First-principles data

formula; space group; theory; remark; energy of mixing from Co2ZrGe2 and Co2HfGe2 in the I4/mmm structure [meV/atom]
ordered Co2Hf0.5Zr0.5Ge2; Cmmm; LDA (VWN); doubtful: it includes the strain energy of another functional's geometry; 0.066